DFT results

* monoclinic Y2Ag2In3 (space group C2/m, no. 12): DFT-r2SCAN indium 5p occupation number per atom 2.4, occupied In 5p band center relative to the Fermi level -2.77 eV
* cubic ScZrIrPt (space group F-43m, no. 216): DFT-r2SCAN platinum 5d occupation number per atom 9.0, occupied Pt 5d band center relative to the Fermi level -4.10 eV